First-principles data

At the r2SCAN level, tetragonal BeHgSe2 (space group I-42d) shows a bulk modulus of 63 GPa. At the r2SCAN+U level, rhombohedral MnMgGe2O6 (space group R3) shows a bulk modulus of 185 GPa. According to r2SCAN, hexagonal TiScB4 (space group P6/mmm) has a bulk modulus of 225 GPa. According to r2SCAN, BaNi2F6 (space group Pnma) has a bulk modulus of 77 GPa. At the r2SCAN level, rhombohedral LuLiTeS (space group R3m) shows a bulk modulus of 43 GPa. According to r2SCAN, monoclinic SnCoLa4 (space group C2/m) has a bulk modulus of 41 GPa. At the r2SCAN level, TmZrN2 (space group R-3m) shows a bulk modulus of 228 GPa. At the r2SCAN level, La3Sb5O12 (space group I-43m) shows a bulk modulus of 58 GPa.